Computed values

crystal & space group & method & remark & result \\
\hline
Sn6STe5 & C2/m & optB88-vdW & doubtful: the gap is so narrow that the bands may be inverted & hole effective mass m$_h$* harmonically averaged over directions 0.061 mₑ \\
ordered RbMg$_{0.5}$Cd$_{0.5}$As & No. 115 & BEEF-vdW & doubtful & hole effective mass m$_h$* harmonically averaged over directions 0.523 mₑ \\
Cs2 Pb1 Se4 Zn2 & No. 12 & TASK & - & hole effective mass m$_h$* harmonically averaged over directions 1.105 mₑ \\
B1 Ga5 N6 & No. 156 & r²SCAN+SOC & - & hole effective mass m$_h$* harmonically averaged over directions 0.521 mₑ \\
Bi2 Ge1 Se4 & No. 166 & DFT (r2SCAN) & - & hole effective mass m$_h$* harmonically averaged over directions 0.270 mₑ \\
Cl3 H4 N1 Pb1 & No. 146 & DFT (r2SCAN) & - & hole effective mass m$_h$* harmonically averaged over directions 0.455 mₑ \\
As4 Mg3 Rb2 Si1 & No. 21 & DFT-PBEsol & - & hole effective mass m$_h$* harmonically averaged over directions 0.774 mₑ; isotropic shear modulus μ (Hill approximation) 15.73 GPa; isotropic Young's modulus in the Voigt–Reuss–Hill (VRH) scheme 38.93 GPa; Poisson's ratio (Voigt–Reuss–Hill average) 0.237; polycrystalline longitudinal elastic wave velocity v$_l$ 3.564 km s⁻¹; shear sound speed (polycrystalline) 2.092 km s⁻¹ \\
Pb3 Sn2 Te6 Zn1 & No. 12 & DFT (r2SCAN) & doubtful & hole effective mass m$_h$* harmonically averaged over directions 0.108 mₑ \\